Simulation summary

CuO (#131)
functional: PBE+D3(BJ)
remark: doubtful: it includes the strain energy of another functional's geometry
formation energy per atom: -0.6 eV atom⁻¹
measured: CuO (tenorite, C2/c): formation enthalpy = -0.8152 eV/atom (298 K)

α-PbO2-type SiO2
functional: SevenNet-0+D3(BJ) (machine-learned potential)
formation energy per atom: -2.7 eV atom⁻¹
measured: SiO2 (low quartz (α-quartz), P3121): formation enthalpy = -910.9 kJ/mol (298 K)

Hf3Ge3N4O6 (#38)
functional: DFT-PBE
remark: doubtful: it includes the strain energy of another functional's geometry
formation energy per atom: -1.7 eV atom⁻¹

Rb2AgInBr6 (Fm-3m)
functional: DFT-PBEsol
formation energy per atom: -1.2 eV atom⁻¹